Calculated properties

Q: What does DFT-r2SCAN give for an unsupported (001) film with a thickness of 0.89 nm, made of AlCu3 in Pmmn, orthorhombic (8 atomic planes, both surfaces mixed Al-Cu, terminating cut 0.77 Å above the next Cu plane, b longer than a, at 300 K, conduction along [100]) (remark: not checked against measurements)?
A: The G_ball/W (ΔE_F = -0.2 eV) is 10.2 G₀/nm, the G_ball/W (ΔE_F = -0.1 eV) is 9.57 G₀/nm, the G_ball/W (ΔE_F = +0.1 eV) is 9.13 G₀/nm and the G_ball/W (ΔE_F = +0.2 eV) is 9.29 G₀/nm.